DFT results

Na4Zn2CS2 (P4/mmm) by PBE → E_f 0.0 eV per atom